Compound; Symmetry; Case; Functional; Remark; Result
Ta₂HfZnO₈; P2; -; DFT-HSE06; -; magnetic moment 0.00 μB/atom
Ru₈Te₁₃S₃; R3; -; the study of doping limits (r2SCAN+rVV10, against HSE06's band edges); -; "p-type doping limit above the VBM 0.00 eV; EC − EF at the n-type doping limit -0.95 eV"
BeHgTe₂; I4̄2d; -; DD-RSH-CAM with spin-orbit coupling; -; calculated excess of the smallest direct bandgap over the fundamental bandgap at the DD-RSH-CAM level 0.00 eV
Li24Hf12AsN23; R3; -; DFT-r2SCAN; -; "shear modulus 112 GPa; E-modulus 260 GPa"
Zn₄O₇B₂; F4₁32; -; DFT-HSE06; -; calculated energy band gap 3.64 eV
ScGe₂ (101); Cmcm; -; DFT (LDA); -; surface energy per unit area 1.38 J/m^2
PdCd₇Cu₁₆Si₈Te₈S₂₄; Cm; -; DFT-HSE06; -; average volume per atom 21.3 Å³ per atom
Ca₃CsO; Cmcm; -; DFT-r2SCAN; -; E_form -1.21 eV per atom
GaOBr (010); Pca2₁; -; r2SCAN+rVV10; -; ionization potential (IP) 7.18 eV
SrZrO3; Pnma; -; DFT-r2SCAN; -; "donor level depth EC − ED (hydrogenic model) 12.83 meV; aB* of a hydrogen-like donor 15.6 Å; static dielectric constant for point-charge screening 35.6"
WTl₂O₄; C2/m; -; DFT-HSE06; -; calculated energy band gap 3.99 eV
CuInSeS; I212121; (011) surface; DFT-r2SCAN; -; surface energy per unit area 0.46 J/m^2
CuTe2O4Br; Pca21; -; r2SCAN+rVV10; -; average volume per atom 17.2 Å³ per atom
AgTh2Nb3O12; C2/c; -; DFT-r2SCAN; -; "crystal density 7.16 g/cc; formation energy with respect to competing phases 6 meV per atom; cohesion energy 6.89 eV per atom"
Hf₅Ge₃Si; P6₃/mcm; -; DFT-r2SCAN; -; average volume per atom 18.1 Å³ per atom
W₂Ti₁₃O₃₂; Pmm2; -; r2SCAN+U; -; magnetic moment 0.00 μB/atom
AlBe₂SbTe₂; Cc; -; DFT-HSE06; -; calculated energy band gap 2.16 eV
ThPt₂La₄Te₈; I4̄; -; r2SCAN+rVV10; -; average volume per atom 31.1 Å³ per atom
GaFe₂; Pnma; -; DFT-r2SCAN; -; average volume per atom 12.5 Å³ per atom
W₈SnCr₇Sr₁₆O₄₈; R3; -; r2SCAN+U; -; "max. atomic moment 2.40 μ_B; saturation magnetisation μ_0M_s 0.17 T; FM stabilisation energy against the most favourable competing order -83 meV per magnetic atom"
CuRhRa; Imma; -; DFT-PBEsol; -; "shear modulus 25 GPa; E-modulus 67 GPa"
Ir₅Si₄ (201); P2₁/m; -; DFT-r2SCAN; -; surface energy per unit area 1.85 J/m^2
VCsN₂; Fd3̄m; -; DFT-HSE06; -; calculated minimum vertical gap between the valence and conduction bands 1.30 eV
LaPb7; P4/mmm; (001) surface; RPBE; -; "hydrogen adsorption energy calculated with the RPBE functional 0.69 eV; *CO adsorption energy ΔE from RPBE -0.01 eV; DFT-RPBE adsorption energy of atomic hydrogen minus that of CO 0.70 eV"
Ta3Ir4Ga; C2/m; -; DFT (LDA); -; incompressibility 298 GPa
IrRh₂S₄; C2/m; -; r2SCAN+rVV10; -; E_form -0.60 eV per atom
CuTmO₂; R3̄m; -; DFT-r2SCAN; 4f moments left out; magnetic moment 0.00 μB/atom
ZnThN2; Pnma; -; DFT-r2SCAN; -; E_form -1.13 eV per atom
HfNa₂GeO₅; P4/nmm; -; DFT-HSE06; -; calculated energy band gap 5.84 eV
SnZn₇Mg₂PbTeO₁₆; C222₁; -; DFT-r2SCAN; -; E_form -1.72 eV per atom
Al₇ScO₁₂ (120); Pc; -; DFT-r2SCAN; -; surface energy per unit area 1.79 J/m^2
Be₂ZnHgTe₄; I4̄; -; DFT-r2SCAN; -; E_form -0.41 eV per atom